- rutile tin(IV) oxide (P42/mnm, tetragonal), substitutional cobalt on the tin site (Co_Sn), charge +1, spin 1, about C2v symmetry, nucleus: Sn with 6 O at 2.05 to 2.11 Å, 3.7 Å from the atom with the most spin, mean of 4 alike: PBEsol on HSE06 geometries (remark: the ground state is unsure; another electronic state than HSE06's; not a gapped ground state in this method) net spin on the atom (in its Voronoi cell) -0.001 electrons
- wurtzite GaN (P63mc), F on N's site next to Mn on Ga's site, charge +2, spin 2, about Cs symmetry, nucleus: Ga with 4 N at 1.93 to 1.98 Å, 3.13 Å from the atom with the most spin, mean of 2 alike: DD-PBE0 on HSE06 geometries quadrupole coupling eQVzz/h of ⁶⁹Ga 13.1 MHz, net spin on the atom (in its Voronoi cell) 0.003 electrons
- H-passivated Ge(100)-2×1 surface with H–Ge–Ge–H dimers, ordered monolayer of the alkene C14H12 (Ge-H* + R-CH=CH2 → Ge-CH2CH2R*, R = biphenyl-4-yl), surface density 3.13 molecules per nm², 2 in each cell: BEEF-vdW on rev-vdW-DF2 geometries (remark: this kind of calculation missed its lab check; such changes were mostly too negative) change in work function on coating (the step in the vacuum level, with no band bending) -0.56 eV
- baddeleyite-type hafnium dioxide, substitutional yttrium on the hafnium site paired with a copper interstitial defect (Y_Hf–Cu_i), most favourable atomic arrangement for each defect charge: hybrid DFT (HSE06) (remark: the supercell may bias an open shell's anisotropy; not checked against measurements) transition level above the valence band top at a hydrostatic volume change of -1.5% (+2/+1) 0.872 eV, transition level above the valence band top at a hydrostatic volume change of +1.5% (+2/+1) 0.898 eV, transition level above the valence band top at -2% biaxial strain in the (001) plane (+2/+1) 0.896 eV, transition level above the valence band top at +2% biaxial strain in the (001) plane (+2/+1) 0.930 eV, transition level above the valence band top at -1% strain under uniaxial stress along [100] (+2/+1) 0.881 eV, transition level above the valence band top at +1% strain under uniaxial stress along [100] (+2/+1) 0.877 eV
- gas-phase abstraction MoH2(EtCp)2 + NH2 → MoH(EtCp)2 + NH3: ωB97M-V//ωB97X-D3(BJ) (remark: this method missed its lab check on activation energies) activation enthalpy at 298 K (from separated reactants, doublet path) -10.8 kJ/mol
- Mn at the (20-21)[1-210] symmetric tilt grain boundary of hcp Ru, substituted for Ru where the boundary is most open, one solute atom per 0.72 nm² of grain boundary: DFT (r2SCAN) (remark: this method missed its lab check) segregation energy from a substitutional site in bulk Ru (negative if bound) -0.41 eV
- (101) surface of α-cristobalite SiO2 bearing 2.4 trimethylsiloxy and 2.4 OH groups per square nanometer, O atom (in Cl2OS; bonded to S, and to Si of the surface) of reacted SOCl2 (turned into CH3Cl2OS (with CH3 from the slab, on Si)), θ = 0.61 nm⁻²: PBEsol ΔSCF on r2SCAN+rVV10 geometries (remark: its lab check passed, but had no case like this; one of several forms of this termination; other products may be lower) core-level O 1s binding energy (from the vacuum level of the adsorbate-free surface, calibrated to one measured line) 536.61 eV, core-level O 1s binding-energy shift (relative to the substrate's own line) -0.62 eV
- the aqueous cleavage of the Al-As bond of Al(OH)2(H2O)-AsH2 (a cluster model of AlAs) by HBr, 3 further explicit waters, etchant at 1 mol/L, its parts already together, direct path with no adduct: PBE0-D3(BJ)/SMD//B3LYP-D4 (remark: this method missed its lab check; the metal has fewer neighbors than in many solids, so may react far more easily than its film; the metal may hold too few waters; ωB97M-V's barriers on metals are below measured ones) Gibbs energy barrier at 25 °C (largest rise from the reactants or any minimum reached first) 34.4 kJ/mol, log10 of the Eyring rate per bond in s⁻¹ (25 °C, 1 mol/L of preassociated etchant) 6.8
- AlN(10-10) slab whose top Al atoms each carry one NH2 and whose top N atoms each carry one H, reaction N-AlMeCl* + NH2 → N-AlCl(NH2)* + Me (ligand's substitution by a radical; following N-H* + AlMe2Cl → N-AlMeCl* + CH4; the grafted Al is bonded to one N and one NH2 of the surface), in-plane supercell area of 0.93 nm²: HSE06-D3(BJ)//r2SCAN+rVV10 (remark: not checked against measurements; no other adsorption site was searched) adsorption energy before reaction (negative if bound) -0.21 eV
- amorphous oxide with a metal composition of In:Ga:Zn = 3:2:1, Ga atom (bonded to 4 O; 3.32 Å from the defect) at interstitial H (charge -1; as H on metal; nearest metals In at 1.9 Å, In at 1.9 Å, Zn at 2.3 Å, In at 2.7 Å and Ga at 3.3 Å): DFT (r2SCAN) (remark: such values missed their lab check; a learned potential made the glass; usually not the lowest form at this charge; the sign means little, as η is near 1) quadrupole coupling C_Q of ⁷¹Ga 16.3 MHz, field-gradient asymmetry η 0.91
- H2O2 oxidation of the Si–H bond in Si(OSiH3)2(SiH3)-H in water in the presence of HCl (cluster model of native oxide on Si), one-step oxidation mechanism, with 3 additional explicit waters, etchant as a preformed complex at 1 M: ωB97M-V/C-PCM//B3LYP-D4 (remark: this method missed its lab check) Gibbs energy of the reactant complex relative to the separated reactants (25 °C) 35.7 kJ/mol, Gibbs energy of the transition state relative to the separated reactants (Si-O forms, H-O forms, Si-H breaks, O-O breaks and 2 H transfers, 25 °C) 132.8 kJ/mol, Gibbs energy of the product complex relative to the separated reactants (25 °C) -439.9 kJ/mol
- bare InAs(110), etch step (*As)2(*AsF)InF → the surface without it + InF(g) (InF leaving; once the site has reacted with 1 F2), 1.57 nm² cell: HSE06-D3(BJ)//r2SCAN+rVV10 (remark: not checked against measurements; a higher saddle may lie on the way; a spin crossing wasn't calculated; it's only for a move to another site; its electronic state is in doubt; the saddle may be that of another motion) activation barrier 1.64 eV, reverse barrier (from the adsorbed products) 0.71 eV
- Al2O3(1-102) (α phase, hydroxylated, terminal OH: 4.1 nm⁻², bridging OH: 4.1 nm⁻²), surface Al atom (bonded to 5 O, and to Cl of the adsorbate; 1.6 Å below the adsorbate-free surface's top heavy atom) beside reacted SiH2Cl2 (split into ClH2Si (on O) and Cl (on Al)), θ = 0.82 nm⁻²: r2SCAN ΔSCF on r2SCAN+rVV10 geometries (remark: its lab check passed, but had no case like this; its calibration, in a metal, may not carry over; other products may be lower) core-level Al 2p3/2 binding energy (from the vacuum level of the adsorbate-free surface, calibrated to one measured line) 79.29 eV
- P21/c HfO2 with 3.12% of the cations replaced by Mg and 6.25% by Ta, no applied stress, one SQS realization with cell contents Hf29Ta2MgO64: DFT (r2SCAN) (remark: not checked against measurements) energy relative to the polar Pca21 phase -60.3 meV per formula unit
- amorphous Si3N4 surface terminated with 4.3 NH2 and 4.3 NH per nm², etch step (*N)2SiF2 + HF(g) + HF(g) → (*N)SiF3 + *NH + HF(g) (HF breaking the Si-N back bond, with a second HF as the proton's relay; once the site has reacted with 1 HF), central Si with r(Si–F) = 1.59, 1.60 Å and r(Si–N) = 1.71, 1.73 Å before reaction, scissile bond 1.71 Å, A_cell = 1.16 nm²: r2SCAN+rVV10 (remark: not checked against measurements; its edge-sharing tetrahedra may be unusually reactive; one patch of a glass that a learned potential made; one site of one small amorphous model; the surface is metastable, as it has a lower form) reaction energy (from the separated reactants to the separated products) -1.07 eV, reaction energy (from the separated reactants to the adsorbed products, before desorption) -1.59 eV
- dissociation of adsorbed HCl into adsorbed Cl and H on the Si-terminated Mo3Si(110) surface precovered with 11.8 N per nm², in-plane cell area 1.35 nm²: optB88-vdW//rev-vdW-DF2 (remark: the same calculation in rev-vdW-DF2 missed its lab check on clean surfaces' barriers; the surface itself rearranges; the layer rearranges into a lower form than its reference; an adsorbed state may be short-lived; the layer has a lower arrangement that the search missed; counts from the reactant's rearranged layer; the top may be too high, as its layer is in a higher form than the reactant's; may include a further rebuilding of the surface; the barrier may be far too high, as the top wasn't joined to the reactant; no saddle, as the path falls straight to the products) energy of the proposed path's top above the adsorbed reactant 0.53 eV
- amorphous In-Ga-O with In:Ga = 1:5, O atom (bonded to 2 In and 1 Ga; 3.12 Å from the defect) at an O vacancy (charge 0; the missing O was bonded to 1 In and 2 Ga; nearest metals Ga at 1.5 Å, Ga at 1.7 Å, In at 2.2 Å, Ga at 3.5 Å and Ga at 3.6 Å): HSE06 on r2SCAN geometries (remark: such values missed their lab check; a learned potential made the glass) quadrupole coupling C_Q of ¹⁷O -3.21 MHz
- zinc-blende ZnS (F-43m), N on S's site, in the growth that favours it most, with chemical potentials relative to the elements of -1.03 eV for N and -1.97 eV for S: r2SCAN with HSE06 band edges (remark: not checked against measurements) formation energy with Fermi level at valence band top (charge +2) 2.94 eV, formation energy with Fermi level at valence band top (charge +1) 3.13 eV, formation energy with Fermi level at valence band top (charge -1) 3.32 eV, formation energy with Fermi level in mid gap 1.63 eV
- amorphous form of In2O3, O atom (bonded to 4 In; 3.84 Å from the defect) at interstitial H (charge -1; as H on metal; nearest metals In at 1.9 Å, In at 2.0 Å, In at 2.8 Å, In at 3.3 Å and In at 3.6 Å): HSE06 on r2SCAN geometries (remark: such values missed their lab check; a learned potential made the glass; usually not the lowest form at this charge) quadrupole coupling C_Q of ¹⁷O 1.85 MHz
- amorphous oxide with a metal composition of In:Ga:Zn = 10:1:1, O atom (neighbours In at 2.16 Å (which has 5 O), In at 2.30 Å (6 O), In at 2.30 Å (4 O), In at 2.40 Å (5 O), In at 2.48 Å (5 O); 2.68 Å from the defect) at an O vacancy holding one H (charge 0; as H on metal; the missing O was bonded to 2 In and 1 Ga; nearest metals Ga at 2.1 Å, In at 2.4 Å, In at 2.8 Å, In at 3.2 Å and In at 3.5 Å): DFT (r2SCAN) (remark: not checked against measurements; a learned potential made the glass; it may ionize in a larger cell; this form is never the stable one in HSE06) isotropic ¹⁷O hyperfine coupling -52.4 MHz, principal ¹⁷O hyperfine value (smallest in size) -44.2 MHz, principal ¹⁷O hyperfine value (middle in size) -44.5 MHz, principal ¹⁷O hyperfine value (largest in size) -68.4 MHz
- the reaction C2H6* → 2 CH3* on Al-terminated Ni2Al3(10-11): optB88-vdW//rev-vdW-DF2 (remark: not checked against measurements) reaction energy (each species adsorbed separately) -0.91 eV
- pristine W(110), surface W atom (bonded to 10 W, and to Ti of the adsorbate; level with the adsorbate-free surface's top heavy atom; one of 2 alike) beside the adsorbed product of the step TiCl2* → TiCl* + Cl* (earlier: TiCl4 dissociates at its bond to Cl, then the fragment gives Cl to the face), θ = 0.88 nm⁻²: RPBE ΔSCF on r2SCAN+rVV10 geometries (remark: its lab check passed, but had no case like this; the product may have lower forms) core-level W 4f7/2 binding energy (from the Fermi level, calibrated to one measured line) 30.92 eV, core-level W 4f7/2 binding-energy shift (relative to the substrate's own line) -0.47 eV
- Ga diffusion along the Σ11 (113)[1-10] symmetric tilt grain boundary in fcc Ir: DFT (r2SCAN) (remark: this method missed its lab check) activation energy including any defect formation (along [1-10]) 2.65 eV, activation energy including any defect formation (along [33-2]) 3.72 eV, activation energy in the easiest direction minus the bulk's -1.30 eV, activation energy in the easiest direction minus the bulk's, plus the segregation energy -1.65 eV
- zinc-blende CdTe (F-43m), vacancy of Te next to interstitial H, charge +1, atom: Cd with 1 H at 1.95 Å and 3 Te at 2.84 to 2.96 Å, 1.9 Å from the defect: HSE06 ΔSCF on r2SCAN geometries (remark: such values missed their lab check, which had only other elements) core-level Cd 3d binding-energy shift (relative to the perfect crystal) 0.44 eV
- amorphous oxide with a metal composition of In:Ga:Zn = 1:3:2, O atom (bonded to 1 In, 1 Ga and 1 Zn; 3.45 Å from the defect) at an O vacancy holding one H (charge +1; as H on metal; the missing O was bonded to 2 In and 1 Ga; nearest metals In at 1.9 Å, In at 2.1 Å, Ga at 2.8 Å, Zn at 3.3 Å and Ga at 3.4 Å): DFT (r2SCAN) (remark: such values missed their lab check; a learned potential made the glass) quadrupole coupling C_Q of ¹⁷O 4.22 MHz, field-gradient asymmetry η 0.77
- perovskite SrHfO3 with 1 Bi and 1 K co-substituted on the Sr site in 8 formula units, lowest-energy config. found, stress = 0, SG Pm, pseudocubic a ≤ b ≤ c, single domain, 0 K, const. strain: r2SCAN+rVV10 with PBEsol's Born charges and ε∞ (remark: this method missed its lab check; the cell is polar, so this may be a frozen ferroelectric's response) lowest principal static permittivity 31.2, middle principal static permittivity 34.5, highest principal static permittivity 48.9
- α-AlF3(01-12) at its fivefold-coordinated site, ligand transfer F* + SiCl(CH3)3 → Cl* + SiF(CH3)3, which hands Cl to a top Al atom (originally bonded to 5 F), surface area of 1.92 nm² per cell: ωB97M-V//r2SCAN+rVV10 (remark: not checked against measurements) energy of the most strongly bound state found (relative to the separated reactants) -1.88 eV
- amorphous oxide with a metal composition of In:Ga:Zn = 2:3:1, Zn atom (bonded to 5 O; 2.13 Å from the defect) at an O vacancy holding one H (charge -1; as H on metal; the missing O was bonded to 2 In, 1 Ga and 1 Zn; nearest metals In at 2.1 Å, Zn at 2.1 Å, Ga at 2.3 Å, In at 2.9 Å and Ga at 3.4 Å): HSE06 on r2SCAN geometries (remark: such values missed their lab check; a learned potential made the glass; it may ionize in a larger cell; metals trap two of the electrons, and in HSE06 such forms are almost never as stable as charge +1) quadrupole coupling C_Q of ⁶⁷Zn -15.8 MHz
- a shorted capacitor of polar (Pca21) ZrO2 (001) between Ti-ended TiN(111) electrodes, 8 cation planes thick, rock-salt TiN strained to fit the film, abrupt single-domain model, polarization counted from cubic fluorite, with 1/2 O removed and 1/2 F added for each outermost cation at its top interface, at the top electrode: PBEsol on r2SCAN+rVV10 geometries (remark: the same calculation in r2SCAN+rVV10 missed its lab check; a band edge is near the Fermi level in r2SCAN+rVV10, so carriers may spill into the film; electrons in the film probably pin an interface's barrier; includes any change in the interface's bonding) change in the electron barrier on polarization switching (pointing away from the electrode minus toward it) 0.04 eV
- otherwise pristine GaP(110) surface, reaction Cl* + H* → HCl(g) (recombinative desorption) at two top atoms that face each other across a trough (Ga-Cl and P-H), in-plane supercell area of 1.25 nm²: r2SCAN+rVV10 (remark: the saddle may be that of another motion; charges from the smooth valence density) Bader charge of the reacting Ga atom at the transition state 0.86 e, Bader charge of the reacting P atom at the transition state -0.78 e, Bader charge of the reacting H atom at the transition state 0.33 e, Bader charge of the reacting Cl atom at the transition state -0.29 e
- AlAs (F-43m) with a substitutional tellurium concentration of 1.4×10²¹ cm⁻³ (6.25% of the arsenic sublattice), periodically doped with neutral impurities, r2SCAN cell parameters from before doping, excluding SOC: TASK on r2SCAN geometries (remark: not checked against measurements) number of free electrons per dopant 1
- freestanding Hf0.5Zr0.5O2 membrane with (100) faces and 6 cation layers, derived from the polar oIII polymorph (Pca2_1), polar along c, Hf and Zr alternating plane by plane, 1×2 supercell, clean, 1 Mg replacing Hf and 1 missing O per 51 Å² cell, dopants placed in the subsurface cation layer of the face that had the lower vacuum level prior to doping: r2SCAN+rVV10 (remark: not checked against measurements) solution energy (taking up rock-salt MgO and giving off monoclinic HfO2) 0.992 eV per Mg, change on doping in the vacuum-level step (face with the higher vacuum level before doping minus face with the lower vacuum level before doping) -0.25 eV